Relaxed structures from a DFT study of the reaction N-H* + Ta(NtBu)(NEt2)3 → N-Ta(NHtBu)(NEt2)3* (addition across a double bond) on β-Si3N4(0001) with 6.0 NH2 and 6.0 NH per nm²

They can include metastable forms, forms that only their symmetry keeps from distorting, and reference structures, such as a clean host or a free molecule. Many lattices were held, and may come from another functional. Learned potentials proposed many of the starting structures, and made any amorphous part.

A slab (16 C, 84 H, 73 N, 45 Si and 1 Ta atoms), relaxed in r2SCAN+rVV10 with the first 60 atoms held:
219
Lattice="13.1581 0 0 -6.5791 11.3953 0 0 0 30" pbc="T T F"
H 10.907 0.976 6
H 6.859 1.361 6
H 1.971 1.461 6
H 4.328 4.775 6
H 0.28 5.159 6
H 8.55 5.26 6
H -2.251 8.573 6
H 6.859 8.958 6
H 1.971 9.058 6
H 4.546 1.866 6.36
H -0.657 2.727 6.36
H 9.268 3.005 6.359
H -2.033 5.664 6.36
H 5.922 6.525 6.36
H 2.69 6.803 6.359
H 4.546 9.463 6.36
H -0.657 10.323 6.36
H -3.89 10.602 6.359
N 8.772 0 7.197
Si 10.487 0.212 7.197
Si 7.731 1.378 7.197
Si 1.52 2.207 7.197
N -0.203 2.392 7.197
N 4.609 2.426 7.197
N 8.752 2.779 7.197
N 2.193 3.798 7.197
Si 3.908 4.011 7.197
Si 1.152 5.177 7.197
Si 8.099 6.006 7.197
N -1.97 6.225 7.197
N 6.376 6.19 7.197
N 2.173 6.577 7.197
N -4.386 7.597 7.197
Si -2.672 7.809 7.197
Si 7.731 8.975 7.197
Si 1.52 9.804 7.197
N -0.203 9.989 7.197
N 4.609 10.023 7.197
N -4.406 10.375 7.197
N 4.386 0 8.649
N 10.985 1.02 8.649
N 1.97 1.372 8.649
N 6.782 1.406 8.649
Si 5.059 1.591 8.649
Si -1.152 2.42 8.649
Si 9.251 3.586 8.649
N -2.193 3.798 8.649
N 4.406 4.818 8.649
N 0.203 5.205 8.649
N 8.549 5.171 8.649
Si -1.52 5.39 8.649
Si 5.427 6.218 8.649
Si 2.672 7.384 8.649
N 4.386 7.597 8.649
N -2.173 8.617 8.649
N 1.97 8.969 8.649
N 6.782 9.003 8.649
Si 5.059 9.188 8.649
Si -1.152 10.017 8.649
Si -3.908 11.183 8.649
N 8.773 0 10.128
Si 10.493 0.2 10.1
Si 7.738 1.39 10.099
Si 1.506 2.209 10.102
N -0.219 2.393 10.095
N 4.616 2.413 10.094
N 8.76 2.793 10.095
N 2.193 3.799 10.132
Si 3.914 3.999 10.103
Si 1.158 5.189 10.102
Si 8.085 6.005 10.102
N -1.963 6.209 10.096
N 6.36 6.189 10.095
N 2.182 6.59 10.095
N -4.387 7.596 10.13
Si -2.666 7.796 10.099
Si 7.738 8.987 10.101
Si 1.506 9.804 10.102
N -0.218 9.989 10.092
N 4.618 10.01 10.095
N -4.4 10.39 10.094
N 6.793 1.418 11.549
N -2.169 8.6 11.549
N 10.991 1.003 11.553
N 1.952 1.377 11.557
Si 5.075 1.586 11.555
Si -1.164 2.409 11.557
Si 9.241 3.598 11.561
N 4.413 4.801 11.558
N 0.214 5.218 11.557
N 8.532 5.174 11.559
Si -1.506 5.385 11.559
Si 5.417 6.207 11.557
Si 2.669 7.401 11.555
N 4.388 7.597 11.65
N 1.954 8.973 11.554
N 6.795 9.017 11.555
Si 5.076 9.185 11.557
Si -1.163 10.004 11.552
Si -3.913 11.198 11.555
N -2.194 11.394 11.647
N 10.961 3.798 11.655
N -0.156 2.424 12.938
N 4.559 2.451 12.936
N 8.738 2.724 12.945
N 6.423 6.221 12.94
N -2.011 6.255 12.942
N 2.178 6.522 12.937
N -0.157 10.009 12.931
N 4.567 10.05 12.942
N -4.406 10.325 12.939
Si 10.476 0.227 13.014
Si 7.716 1.352 13.013
Si 1.538 2.211 13.018
Si 3.898 4.025 13.02
Si 1.145 5.163 13.018
Si 8.117 6.009 13.019
Si -2.679 7.828 13.012
Si 7.725 8.96 13.016
Si 1.536 9.805 13.018
N 2.193 3.8 13.184
N -4.383 7.598 13.178
N 2.194 11.394 13.172
H 4.134 1.818 13.616
H 9.503 2.666 13.62
H -0.499 3.097 13.623
H -2.429 5.625 13.629
H 2.941 6.467 13.614
H 6.087 6.908 13.617
H 4.129 9.417 13.614
H -3.639 10.267 13.611
H -0.497 10.693 13.608
N 10.915 1.143 14.412
N 6.697 1.239 14.395
N 2.098 1.376 14.429
N 4.341 4.928 14.426
N 0.15 5.101 14.434
N 8.674 5.176 14.431
N -2.251 8.752 14.405
N 6.725 8.88 14.423
N 2.096 8.976 14.418
H 1.784 0.42 14.541
H 8.362 4.22 14.547
H 1.809 8.013 14.53
H 11.899 1.332 14.551
H 6.012 1.962 14.562
H 5.319 5.148 14.554
H -0.508 5.859 14.564
H -1.273 8.953 14.568
H 6.053 9.624 14.557
H 7.111 0.878 15.245
H 10.472 0.829 15.265
H 1.977 1.904 15.285
H 3.908 4.621 15.287
H 0.67 4.915 15.282
H 8.577 5.704 15.289
H -2.718 8.471 15.255
H 7.225 8.677 15.28
H 2.088 9.475 15.302
H 3.687 7.873 15.963
H 8.641 1.976 16.241
H 4.586 10.201 16.24
H 0.523 7.858 16.478
H 5.021 0.427 16.617
H -1.173 7.449 16.639
H 6.506 2.463 16.787
C 3.835 7.674 17.027
H 4.805 7.179 17.145
H -2.973 9.867 17.086
H 9.554 0.768 17.161
C 8.773 1.528 17.24
C -0.274 7.715 17.212
H -3.158 8.117 17.315
H 5.836 9.511 17.293
C 4.834 9.952 17.276
H 3.053 6.988 17.368
C 5.056 1.053 17.514
H 4.242 1.781 17.455
N 7.534 0.847 17.639
C 6.392 1.763 17.629
H 0.205 5.633 17.572
H 10.164 3.058 17.843
C 3.798 8.974 17.844
C -3.003 9.069 17.832
N 2.491 9.58 17.775
N -0.477 8.986 17.912
H 4.853 10.875 17.863
C 0.095 6.562 18.14
C 9.229 2.618 18.203
H 8.496 3.426 18.281
Ta 0.953 10.342 18.307
H 4.859 0.423 18.388
H 6.395 2.386 18.539
H -3.872 9.228 18.478
H 1.042 6.771 18.646
C -1.728 9.048 18.67
H -0.671 6.386 18.901
H 9.402 2.213 19.204
C 4.137 8.661 19.307
H -1.701 9.944 19.301
H -1.781 8.203 19.375
H 5.143 8.237 19.394
H 3.422 7.941 19.714
H 4.086 9.573 19.91
N 0.9 10.54 20.296
H 7.478 1.216 20.354
H 0.859 8.467 20.413
H 9.81 0.473 20.931
C 7.649 0.385 21.045
C 0.989 9.317 21.094
H 1.994 9.201 21.527
C 9.023 0.544 21.688
H 6.873 0.464 21.82
H -1.061 9.375 21.8
H 9.104 1.517 22.181
C -0.056 9.223 22.201
H 2.633 11.17 22.441
H -0.016 8.235 22.668
H 0.114 9.964 22.986

A slab (16 C, 84 H, 73 N, 45 Si and 1 Ta atoms), relaxed in r2SCAN+rVV10 with the first 60 atoms held:
219
Lattice="13.1581 0 0 -6.5791 11.3953 0 0 0 30" pbc="T T F"
H 10.907 0.976 6
H 6.859 1.361 6
H 1.971 1.461 6
H 4.328 4.775 6
H 0.28 5.159 6
H 8.55 5.26 6
H -2.251 8.573 6
H 6.859 8.958 6
H 1.971 9.058 6
H 4.546 1.866 6.36
H -0.657 2.727 6.36
H 9.268 3.005 6.359
H -2.033 5.664 6.36
H 5.922 6.525 6.36
H 2.69 6.803 6.359
H 4.546 9.463 6.36
H -0.657 10.323 6.36
H -3.89 10.602 6.359
N 8.772 0 7.197
Si 10.487 0.212 7.197
Si 7.731 1.378 7.197
Si 1.52 2.207 7.197
N -0.203 2.392 7.197
N 4.609 2.426 7.197
N 8.752 2.779 7.197
N 2.193 3.798 7.197
Si 3.908 4.011 7.197
Si 1.152 5.177 7.197
Si 8.099 6.006 7.197
N -1.97 6.225 7.197
N 6.376 6.19 7.197
N 2.173 6.577 7.197
N -4.386 7.597 7.197
Si -2.672 7.809 7.197
Si 7.731 8.975 7.197
Si 1.52 9.804 7.197
N -0.203 9.989 7.197
N 4.609 10.023 7.197
N -4.406 10.375 7.197
N 4.386 0 8.649
N 10.985 1.02 8.649
N 1.97 1.372 8.649
N 6.782 1.406 8.649
Si 5.059 1.591 8.649
Si -1.152 2.42 8.649
Si 9.251 3.586 8.649
N -2.193 3.798 8.649
N 4.406 4.818 8.649
N 0.203 5.205 8.649
N 8.549 5.171 8.649
Si -1.52 5.39 8.649
Si 5.427 6.218 8.649
Si 2.672 7.384 8.649
N 4.386 7.597 8.649
N -2.173 8.617 8.649
N 1.97 8.969 8.649
N 6.782 9.003 8.649
Si 5.059 9.188 8.649
Si -1.152 10.017 8.649
Si -3.908 11.183 8.649
Si 10.491 0.196 10.1
Si 7.742 1.385 10.098
Si 1.507 2.213 10.093
N -0.217 2.389 10.086
N 4.617 2.415 10.091
N 8.765 2.787 10.089
N 2.193 3.805 10.126
Si 3.915 3.997 10.098
Si 1.163 5.2 10.095
Si 8.083 6.004 10.101
N -1.966 6.211 10.092
N 6.358 6.193 10.096
N 2.175 6.61 10.113
N 8.768 7.595 10.131
Si -2.669 7.795 10.095
Si 7.734 8.985 10.098
Si 1.511 9.793 10.147
N -0.215 9.983 10.095
N 4.609 10.001 10.098
N -4.403 10.384 10.088
N 2.195 11.388 10.14
N 1.959 1.374 11.539
N 6.799 1.43 11.545
Si 5.082 1.583 11.546
Si -1.161 2.401 11.542
Si 9.253 3.596 11.548
N 0.217 5.227 11.54
Si -1.503 5.382 11.548
N -2.172 8.601 11.543
Si -1.171 10.01 11.539
Si -3.909 11.199 11.538
N 4.381 0.004 11.624
N 10.997 0.989 11.554
N -2.187 3.795 11.64
N 4.417 4.797 11.552
N 8.533 5.17 11.554
Si 5.41 6.207 11.555
Si 2.638 7.416 11.597
N 6.786 9.017 11.552
Si 5.062 9.172 11.558
N 4.369 7.589 11.665
N 1.915 8.982 11.657
N -0.134 2.438 12.902
N 4.548 2.435 12.93
N 8.772 2.712 12.92
N -2.021 6.244 12.934
N 6.422 6.224 12.934
N 4.531 10.025 12.942
N -0.203 10.059 12.93
N -4.392 10.321 12.922
Si 10.464 0.217 13.018
Si 7.728 1.361 13.015
Si 1.55 2.208 12.993
Si 3.907 4.015 13.007
Si 1.145 5.14 12.995
Si 8.116 6.005 13.013
N 2.154 6.528 12.989
Si -2.675 7.823 13.001
Si 7.735 8.961 12.998
N 2.208 3.794 13.163
N -4.382 7.596 13.174
Si 1.465 9.81 13.19
N 2.188 11.392 13.212
H 4.071 1.805 13.578
H 9.513 2.684 13.621
H -0.44 3.167 13.555
H -2.489 5.614 13.59
H 2.937 6.422 13.639
H 6.087 6.907 13.613
H 4.146 9.389 13.637
H -3.629 10.272 13.597
H -0.69 10.536 13.679
H 12.034 1.412 14.206
N 0.084 4.939 14.335
N 11.068 1.129 14.353
N 2.103 1.369 14.405
N 6.789 1.443 14.438
H 5.913 1.943 14.418
N 4.34 4.92 14.411
N 8.673 5.166 14.421
N -2.229 8.723 14.409
N 6.73 8.934 14.401
H 1.783 0.414 14.516
H 8.35 4.212 14.537
H -0.638 5.634 14.454
H 6.083 9.709 14.478
H 5.322 5.115 14.559
H 1.656 8.086 14.61
H -1.241 8.789 14.632
N 1.667 9.099 14.774
H 6.776 0.627 15.031
H 0.559 4.734 15.202
H -2.736 8.406 15.224
H 10.971 0.69 15.254
H 1.991 1.895 15.263
H 3.897 4.599 15.262
H 8.564 5.694 15.278
H 7.228 8.784 15.27
H 8.885 1.168 15.662
H 0.432 6.92 15.697
H 5.364 7.321 15.765
H 3.361 8.169 15.939
H 3.179 11.156 16.24
H -1.203 6.679 16.261
H -1.38 11.373 16.315
H 5.382 9.834 16.517
C 9.086 0.575 16.559
C -0.179 6.899 16.6
H 6.95 1.807 16.817
C 5.284 7.072 16.826
H 4.769 6.113 16.922
N 3.203 8.316 16.934
H -2.72 9.378 17.019
Ta 1.478 9.373 16.986
N 1.256 11.337 16.98
H 10.627 1.971 17.081
H 0.089 4.797 17.094
H 6.297 6.961 17.229
H -2.939 7.618 17.172
N -0.144 8.226 17.203
C 5.4 0.402 17.304
C 6.827 0.904 17.426
H 4.702 1.229 17.461
C 0.308 5.779 17.521
C 5.287 9.478 17.546
C 9.802 1.455 17.581
C 4.515 8.153 17.592
H 1.386 5.863 17.688
C -2.612 8.524 17.691
H 9.135 2.227 17.976
H 6.294 9.375 17.97
H -1.401 11.034 18.05
H 4.752 10.24 18.119
C -1.185 8.401 18.214
H 10.212 0.89 18.42
H 7.009 1.2 18.469
H -0.194 5.805 18.493
H -3.29 8.669 18.538
H -0.939 9.292 18.79
H -1.159 7.564 18.927
C 4.398 7.7 19.04
H 3.778 6.802 19.111
N 1.539 9.498 19.065
H 8.456 0.146 19.207
H 1.009 7.503 19.319
H 5.393 7.466 19.433
H 3.966 8.48 19.661
C 1.336 8.335 19.941
C 1.781 10.693 19.874
H 3.934 10.589 20.187
H 2.286 8.009 20.38
H 0.902 10.894 20.506
H -0.586 8.96 20.82
C 3.015 10.666 20.774
C 0.368 8.521 21.115
H 9.643 0.2 21.351
H 3.003 9.837 21.486
H 0.164 7.54 21.554
H 0.793 9.145 21.905

A slab (16 C, 84 H, 73 N, 45 Si and 1 Ta atoms), relaxed in r2SCAN+rVV10 with the first 60 atoms held:
219
Lattice="13.1581 0 0 -6.5791 11.3953 0 0 0 30" pbc="T T F"
H 10.907 0.976 6
H 6.859 1.361 6
H 1.971 1.461 6
H 4.328 4.775 6
H 0.28 5.159 6
H 8.55 5.26 6
H -2.251 8.573 6
H 6.859 8.958 6
H 1.971 9.058 6
H 4.546 1.866 6.36
H -0.657 2.727 6.36
H 9.269 3.005 6.359
H -2.033 5.664 6.36
H 5.922 6.525 6.36
H 2.689 6.803 6.359
H 4.546 9.463 6.36
H -0.657 10.323 6.36
H -3.89 10.602 6.359
N 8.772 0 7.197
Si 10.487 0.212 7.197
Si 7.731 1.379 7.197
Si 1.52 2.207 7.197
N -0.203 2.392 7.197
N 4.609 2.426 7.197
N 8.752 2.779 7.197
N 2.193 3.798 7.197
Si 3.908 4.011 7.197
Si 1.152 5.177 7.197
Si 8.099 6.006 7.197
N -1.97 6.225 7.197
N 6.376 6.191 7.197
N 2.173 6.577 7.197
N -4.386 7.597 7.197
Si -2.672 7.809 7.197
Si 7.731 8.975 7.197
Si 1.52 9.804 7.197
N -0.203 9.989 7.197
N 4.609 10.023 7.197
N -4.406 10.375 7.197
N 4.386 0 8.649
N 10.985 1.02 8.649
N 1.97 1.372 8.649
N 6.783 1.406 8.649
Si 5.059 1.591 8.649
Si -1.152 2.42 8.649
Si 9.251 3.586 8.649
N -2.193 3.799 8.649
N 4.406 4.818 8.649
N 0.203 5.205 8.649
N 8.549 5.171 8.649
Si -1.52 5.389 8.649
Si 5.427 6.218 8.649
Si 2.672 7.384 8.649
N 4.386 7.597 8.649
N -2.173 8.617 8.649
N 1.97 8.969 8.649
N 6.782 9.003 8.649
Si 5.059 9.188 8.649
Si -1.152 10.017 8.649
Si -3.908 11.183 8.649
N 8.772 0 10.132
Si 10.494 0.199 10.102
Si 7.739 1.39 10.1
Si 1.506 2.207 10.101
N -0.218 2.389 10.093
N 4.617 2.413 10.093
N 8.761 2.792 10.092
N 2.193 3.798 10.129
Si 3.914 3.999 10.101
Si 1.16 5.189 10.099
Si 8.085 6.006 10.102
N -1.962 6.212 10.093
N 6.36 6.191 10.094
N 2.181 6.591 10.095
N -4.386 7.597 10.133
Si -2.665 7.798 10.102
Si 7.737 8.988 10.103
Si 1.505 9.804 10.102
N -0.219 9.99 10.094
N 4.618 10.009 10.096
N -4.399 10.389 10.095
Si 9.253 3.602 11.549
N 0.216 5.218 11.55
N 4.385 0.001 11.645
N 10.993 0.998 11.558
N 1.95 1.374 11.555
N 6.795 1.424 11.554
Si 5.074 1.588 11.553
Si -1.161 2.405 11.555
N -2.188 3.797 11.64
N 4.413 4.8 11.555
N 8.531 5.173 11.555
Si -1.503 5.384 11.552
Si 5.415 6.207 11.556
Si 2.664 7.4 11.558
N 4.383 7.596 11.649
N -2.166 8.599 11.557
N 1.948 8.973 11.558
N 6.795 9.018 11.56
Si 5.075 9.183 11.559
Si -1.165 10.008 11.555
Si -3.913 11.197 11.557
N -0.158 2.416 12.938
N 4.556 2.449 12.935
N 8.777 2.718 12.928
N -2.026 6.243 12.932
N 6.422 6.225 12.935
N 2.17 6.52 12.939
N -0.158 10.036 12.935
N 4.556 10.044 12.941
N -4.4 10.319 12.94
Si 10.477 0.224 13.021
Si 7.732 1.369 13.01
Si 1.536 2.207 13.017
Si 3.897 4.025 13.017
Si 1.144 5.155 13.011
Si 8.115 6.006 13.017
Si -2.679 7.82 13.019
Si 7.725 8.959 13.024
Si 1.534 9.809 13.02
N 8.772 0.002 13.185
N 2.194 3.796 13.178
N -4.384 7.595 13.19
H 4.128 1.816 13.613
H 9.541 2.659 13.603
H -0.489 3.111 13.611
H -2.451 5.609 13.61
H 2.929 6.474 13.621
H 6.086 6.908 13.616
H 4.133 9.411 13.622
H -3.64 10.272 13.621
H -0.501 10.708 13.623
N 10.918 1.128 14.43
N 2.105 1.379 14.424
N 6.729 1.361 14.42
N 4.341 4.928 14.419
N 0.118 5.064 14.394
N 8.664 5.15 14.417
N -2.211 8.719 14.419
N 6.721 8.89 14.429
N 2.079 8.966 14.427
H 11.9 1.339 14.549
H 6.052 2.116 14.46
H 8.371 4.184 14.491
H -0.559 5.806 14.509
H 1.749 8.016 14.539
H -1.222 8.917 14.509
H 6.04 9.628 14.55
H 1.796 0.426 14.567
H 5.319 5.145 14.554
H 10.51 0.772 15.286
H 7.266 1.317 15.277
H 2.055 1.921 15.276
H 3.893 4.641 15.278
H 0.587 4.851 15.264
H 8.517 5.642 15.29
H -2.577 8.353 15.29
H 7.216 8.695 15.289
H 1.946 9.49 15.284
H -2.488 6.33 16.073
H -2.353 10.547 16.141
H 0.419 10.914 16.292
H 5.004 0.713 16.35
H 2.096 5.878 16.375
H 8.798 7.433 16.477
H -1.939 4.026 16.644
H -0.81 6.221 16.571
H 3.168 8.088 16.713
C -2.218 11.375 16.843
C -1.834 6.155 16.942
H 3.388 0.451 17.011
H -3.942 9.042 17.076
H 8.54 1.155 17.404
C 2.277 5.593 17.415
C -4.29 8.05 17.379
H 1.553 10.126 17.394
C 0.693 10.799 17.352
C -2.09 4.742 17.459
H 3.222 5.04 17.468
H 1.469 4.933 17.748
H 4.387 7.323 17.744
C 3.401 7.801 17.742
H 6.86 1.499 17.822
H 10.044 4.611 17.821
H 7.858 8.15 17.79
C 7.661 0.762 17.926
N -1.985 7.218 17.934
N -0.39 10.141 18.072
C -1.635 10.904 18.168
H -1.407 4.496 18.277
C 2.334 6.848 18.296
N 1.053 7.499 18.285
C -3.348 7.43 18.41
H 3.454 8.704 18.358
Ta -0.49 8.283 18.746
H -2.377 10.27 18.684
H 5.087 0.375 18.834
H 9.38 6.482 18.77
H 7.909 0.678 18.988
H -3.309 8.081 19.294
C 2.705 6.454 19.732
H 3.698 5.992 19.77
H 1.978 5.744 20.136
H -0.349 5.757 20.142
H 2.708 7.342 20.371
H -2.009 5.982 20.706
N -0.721 8.415 20.746
H -1.015 10.486 20.769
H 1.448 10.122 20.947
C -0.963 5.969 21.024
C -0.617 9.705 21.425
H -0.823 5.146 21.73
C -0.568 7.289 21.66
C 0.804 10.083 21.832
H 0.467 7.213 22.031
H -1.264 9.69 22.317
H 0.823 11.065 22.315
H -1.201 7.467 22.545
H 1.23 9.359 22.53

A slab (16 C, 84 H, 73 N, 45 Si and 1 Ta atoms), relaxed in r2SCAN+rVV10 with the first 60 atoms held:
219
Lattice="13.1581 0 0 -6.5791 11.3953 0 0 0 30" pbc="T T F"
H 10.907 0.976 6
H 6.859 1.361 6
H 1.971 1.461 6
H 4.328 4.775 6
H 0.28 5.159 6
H 8.55 5.26 6
H -2.251 8.573 6
H 6.859 8.958 6
H 1.971 9.058 6
H 4.546 1.866 6.36
H -0.657 2.727 6.36
H 9.269 3.005 6.359
H -2.033 5.664 6.36
H 5.922 6.525 6.36
H 2.689 6.803 6.359
H 4.546 9.463 6.36
H -0.657 10.323 6.36
H -3.89 10.602 6.359
N 8.772 0 7.197
Si 10.487 0.212 7.197
Si 7.731 1.379 7.197
Si 1.52 2.207 7.197
N -0.203 2.392 7.197
N 4.609 2.426 7.197
N 8.752 2.779 7.197
N 2.193 3.798 7.197
Si 3.908 4.011 7.197
Si 1.152 5.177 7.197
Si 8.099 6.006 7.197
N -1.97 6.225 7.197
N 6.376 6.191 7.197
N 2.173 6.577 7.197
N -4.386 7.597 7.197
Si -2.672 7.809 7.197
Si 7.731 8.975 7.197
Si 1.52 9.804 7.197
N -0.203 9.989 7.197
N 4.609 10.023 7.197
N -4.406 10.375 7.197
N 4.386 0 8.649
N 10.985 1.02 8.649
N 1.97 1.372 8.649
N 6.783 1.406 8.649
Si 5.059 1.591 8.649
Si -1.152 2.42 8.649
Si 9.251 3.586 8.649
N -2.193 3.799 8.649
N 4.406 4.818 8.649
N 0.203 5.205 8.649
N 8.549 5.171 8.649
Si -1.52 5.389 8.649
Si 5.427 6.218 8.649
Si 2.672 7.384 8.649
N 4.386 7.597 8.649
N -2.173 8.617 8.649
N 1.97 8.969 8.649
N 6.782 9.003 8.649
Si 5.059 9.188 8.649
Si -1.152 10.017 8.649
Si -3.908 11.183 8.649
N 8.773 -0.001 10.13
Si 10.493 0.199 10.099
Si 7.739 1.39 10.1
Si 1.507 2.209 10.1
N -0.218 2.392 10.091
N 4.618 2.414 10.094
N 8.76 2.792 10.094
N 2.193 3.8 10.13
Si 3.914 3.999 10.101
Si 1.159 5.19 10.1
Si 8.085 6.007 10.102
N -1.963 6.211 10.094
N 6.359 6.191 10.095
N 2.18 6.593 10.097
N -4.387 7.597 10.13
Si -2.665 7.797 10.1
Si 7.737 8.987 10.103
Si 1.506 9.804 10.103
N -0.218 9.988 10.094
N 4.617 10.008 10.095
N -4.399 10.389 10.094
N 10.993 1.001 11.549
N 4.387 0 11.647
N 1.956 1.376 11.553
N 6.796 1.42 11.551
Si 5.076 1.587 11.554
Si -1.161 2.407 11.552
Si 9.246 3.601 11.555
N -2.193 3.797 11.647
N 4.41 4.803 11.555
N 0.215 5.219 11.553
N 8.531 5.175 11.556
Si -1.505 5.384 11.554
Si 5.415 6.208 11.557
Si 2.664 7.4 11.561
N -2.167 8.6 11.552
N 1.952 8.975 11.561
N 6.792 9.017 11.557
Si 5.072 9.184 11.559
Si -1.162 10.006 11.556
Si -3.911 11.198 11.555
N 4.383 7.597 11.654
N -0.149 2.423 12.927
N 4.563 2.454 12.934
N 8.751 2.729 12.938
N -2.02 6.249 12.936
N 6.42 6.217 12.94
N 2.167 6.524 12.946
N -0.159 10.021 12.938
N 4.559 10.051 12.941
N -4.406 10.324 12.938
Si 10.478 0.232 13.014
Si 7.722 1.366 13.015
Si 1.543 2.208 13.015
Si 3.9 4.026 13.018
Si 1.143 5.156 13.015
Si 8.115 6.008 13.018
Si -2.684 7.823 13.011
Si 7.722 8.962 13.02
Si 1.536 9.812 13.023
N 8.774 0.006 13.184
N 2.196 3.799 13.181
N 8.769 7.598 13.178
H 4.149 1.82 13.619
H 9.518 2.67 13.612
H -0.485 3.114 13.601
H -2.454 5.617 13.611
H 2.929 6.47 13.624
H 6.082 6.896 13.623
H 4.14 9.423 13.628
H -3.644 10.272 13.616
H -0.501 10.701 13.619
N 10.943 1.167 14.387
N 6.707 1.294 14.406
N 2.105 1.378 14.423
N 4.337 4.928 14.426
N 0.122 5.057 14.404
N 8.681 5.176 14.427
N -2.25 8.73 14.411
N 6.723 8.893 14.431
N 2.082 8.981 14.44
H 11.927 1.378 14.487
H 6.051 2.049 14.545
H 8.371 4.22 14.548
H -0.569 5.78 14.545
H 1.773 8.021 14.528
H 1.799 0.425 14.568
H 5.318 5.131 14.564
H -1.272 8.936 14.564
H 6.054 9.642 14.56
H 10.525 0.888 15.263
H 7.169 1.027 15.265
H 2.08 1.916 15.279
H 3.899 4.607 15.28
H 0.57 4.779 15.266
H 8.586 5.707 15.284
H -2.705 8.431 15.264
H 7.232 8.706 15.287
H 1.916 9.491 15.302
H 0.073 7.319 16.092
H -2.571 10.642 16.202
H 9.092 0.429 16.264
H 1.969 6.117 16.405
H 5.21 1.393 16.574
H 2.975 7.553 16.566
H 4.043 9.475 16.622
H -1.789 5.859 16.843
H 4.832 11.045 16.793
H -1.142 8.239 16.964
H 9.453 2.738 17.088
C 2.568 6.699 17.112
C -0.375 7.472 17.086
H 7.741 0.991 17.233
C -2.971 10.696 17.218
H -3.937 11.214 17.183
C 8.792 0.698 17.292
C 4.53 10.145 17.336
H 3.403 6.073 17.439
C 4.825 1.449 17.595
H 3.89 2.021 17.58
H -0.295 5.353 17.624
C -1.017 6.172 17.554
H -3.141 9.678 17.585
H 5.445 9.662 17.693
H 10.684 1.687 17.781
C 9.61 1.893 17.766
N 0.612 8.02 18.01
C 4.585 0.036 18.143
H 5.547 1.983 18.219
N -0.75 10.712 18.192
N 2.27 10.915 18.151
C 1.742 7.143 18.314
H -1.481 6.299 18.537
C 3.614 10.472 18.513
H 9.308 2.195 18.773
Ta 0.701 9.844 18.78
H 1.389 6.256 18.863
H 2.401 7.669 19.023
H 3.514 9.581 19.149
H 4.103 11.224 19.153
H 3.025 0.643 19.543
C 3.99 0.125 19.555
H -2.735 10.516 19.964
H 4.668 0.669 20.219
H 7.108 0.973 20.251
H -1.603 8.133 20.638
H 0.811 7.574 20.796
N 0.718 9.667 20.792
H 8.72 0.633 20.893
C 7.661 0.697 21.157
C 0.4 8.381 21.412
C -1.093 8.131 21.607
C 0.585 10.776 21.728
H 7.53 1.501 21.886
H -0.463 10.899 22.047
H -1.266 7.162 22.085
H -1.554 8.899 22.233
H 0.916 8.32 22.384
H 1.158 10.542 22.64
